Simulation summary

crystal; case; method; remark; energy change from the bare film (per H2O taken up, negative if favorable) [eV]
a free-standing (111) film of 5 cation layers cut from cubic (Fm-3m) ZrO2; with 4 H2O taken up on each face per 45 Å² cell; r²SCAN+rVV10; "this method missed its lab check; the film left that phase as it relaxed, and what it became depends on the search; the bare film was held to its symmetry"; -1.288